First-principles data

Ni2In2Bi (P3m1, #156)
functional: DFT (r2SCAN)
DOS within ~0.2 eV of EF: 0.504 states/eV per atom

TiCoGa2, slab model of the (001) surface, thickness t ≈ 9 Å (ordered-cell indices), Si substitution at the outermost Ga sites
functional: DFT (r2SCAN)
DOS within ~0.2 eV of EF: 0.686 states/eV per atom

V4C3 (R-3m), (10-11) surface, 12.5 Å film
functional: DFT (r2SCAN)
DOS within ~0.2 eV of EF: 0.522 states/eV per atom

MoRh4Pt4 (100) surface (I4/mmm, #139), 16.3-Å-thick slab
functional: r2SCAN+SOC
DOS within ~0.2 eV of EF: 1.155 states/eV per atom